DFT results

crystal  space group  functional  average volume per atom [Å3/atom]
orthorhombic ordered Rb0.5Na0.5Mg0.25Zn0.75As  Fmm2  PBEsol  25